At the B2GP-PLYP-D3(BJ)//ωB97X-D3(BJ) level, the gas-phase dissociation V(NtBu)I3 → V(NtBu)I2 + I (remark: not checked against measurements; the double hybrid and the other functionals disagree; spin-contaminated) shows a 0 K bond dissociation energy of 3.92 eV.
According to r2SCAN meta-GGA, an O atom (bonded to 2 In and 2 Ga; 2.40 Å from the defect) at an O vacancy (charge 0; the missing O was bonded to 1 In, 2 Ga and 1 Zn; nearest metals Ga at 1.8 Å, In at 1.8 Å, Zn at 2.5 Å, Ga at 2.5 Å and Ga at 3.5 Å) in amorphous mixed oxide of indium, gallium and zinc in the atomic proportions 3:2:1 (remark: not checked against measurements; a learned potential made the glass; with the core hole its sign may differ) has an initial-state chemical shift of the O 1s binding energy from its mean in the defect-free film of 1.09 eV and an O 1s binding energy shift without final-state effects, relative to the same atom in the absence of the defect of 0.48 eV.